monoclinic HfMo₇ [C2/m], (1 1 1̄) surface plane / DFT-r2SCAN / surface energy: 3.12 J m⁻²
tetragonal GeSi₄C₅ [I4̄], (0 0 1) surface plane / DFT-r2SCAN (remark: may be polar) / surface energy: 3.39 J m⁻²